Computed values

* a C dangling bond (backed by three Si) near the interface of SiO2 on the polar faces of 4H-SiC, 0.8 Å into the 4H-SiC from interface 2, the C face, (000-1), of 4H-SiC against SiO2, total charge 0, reaction: C-H + NH3 → C-NH2 + H2: r2SCAN+rVV10 (remark: one path at one site in one model; not checked against measurements) ΔEIS relative to a lone neutral passivated DB and NH3 gas -0.12 eV, ΔETS relative to a lone neutral passivated DB and NH3 gas 4.65 eV, final-state energy relative to the isolated neutral passivated site and gas-phase NH3 1.56 eV